| crystal | case | functional | remark | intrinsic coercive field from max. dE/dP along the path, forward switching [MV/cm] | intrinsic coercive field from the maximum slope of the switching path, backward [MV/cm] |
|---|---|---|---|---|---|
| polar o-ZrO2 with 6.25% of the cations replaced by Sc and 1.56% of the O sites left vacant as compensation | (111) film at +3% biaxial strain, one quasi-random Zr30Sc2O63 cell, uniform polarization reversal with oxygen crossing the cation planes, through Pbcm | r²SCAN | the same calculation in r2SCAN+rVV10 missed its lab check; the polar phase is strongly distorted; real films switch at far lower fields | 16.1 | 16.4 |